Calculated properties

* Mn8N, (111) film, about 8 Å thick: HSE06 hybrid DFT magnetization M 3.09 Bohr magnetons per atom
* Cr6Rh5Pt (#71): DFT-LDA (remark: doubtful: the cells may be in different spin or electronic states, so their differences needn't come from the stated change) magnetization M 0.00 Bohr magnetons per atom
* HfFeGe (I4/mmm), (001) surface, 6.6 Å film: r2SCAN meta-GGA magnetization M 0.80 Bohr magnetons per atom
* Fe2MnGeN (I4/mcm): v2-sregTM magnetization M 0.39 Bohr magnetons per atom
* CoPtPdNi(100) slab (#119), 3.8 Å thick film: BLYP magnetization M 0.87 Bohr magnetons per atom
* FeSn (#65): HSE06 hybrid DFT magnetization M 1.28 Bohr magnetons per atom
* Hf3VS2Se6 (#8): r²SCAN+D3(BJ)-ATM magnetization M 0.09 Bohr magnetons per atom
* FeIr2Ni8(110) slab (#12), 6.8 Å thick film: DFT (PBEsol) magnetization M 0.75 Bohr magnetons per atom
* CaFeO2Br (C2/m): r2SCAN meta-GGA magnetization M 1.00 Bohr magnetons per atom
* Ca6VS4O4 (I4/mmm): SCAN+rVV10 magnetization M 0.07 Bohr magnetons per atom
* V2MoO6(100) slab (#136), 7.0 Å thick film: r2SCAN meta-GGA magnetization M 0.37 Bohr magnetons per atom
* CsRbVF2Br4 (I-4m2): r2SCAN meta-GGA magnetization M 0.11 Bohr magnetons per atom
* Hf2ZrCrN4 (Pmmm): AM05 magnetization M 0.32 Bohr magnetons per atom
* Ba3TaNbCrO9 (#156): OFR2 magnetization M 0.13 Bohr magnetons per atom
* MgMnRhPt(110) slab (#216), 6.5 Å thick film: HSE06 hybrid DFT magnetization M 1.22 Bohr magnetons per atom
* FeCoPt (#107): HSEsol magnetization M 1.86 Bohr magnetons per atom